Calculations on a (11-20) film of Cs2KI3 (about 10 Å thick ({110} on the underlying cubic axes), with Tl for the outermost Cs) with SG4 yield a theoretical band-gap energy of 3.15 eV.
Calculations on Mg2FeCo3 (R-3m) with r²SCAN yield a D(E) averaged from about 0.4 eV below to about 0.4 eV above EF of 0.647 states/eV per atom, a spin polarisation of the electronic states near the Fermi level of -51.26 % and a largest local magnetic moment (spin contribution) of 2.693 μB.
With PBEsol, we obtain for the neutral point defect V_Mn in Na2MnNiO4 (P2/m) (32-site supercell) a D(E) averaged from about 0.4 eV below to about 0.4 eV above EF of 0.270 states/eV per atom, a spin polarisation of the electronic states near the Fermi level of 29.01 %, a net spin magnetization integrated over the cell of 12.97 μB and a largest local magnetic moment (spin contribution) of 2.695 μB.
Calculations on the point defect Si_C in V4SnC2Se (P-6m2) (1/8 substitution) with HSE06 yield a D(E) averaged from about 0.4 eV below to about 0.4 eV above EF of 0.372 states/eV per atom.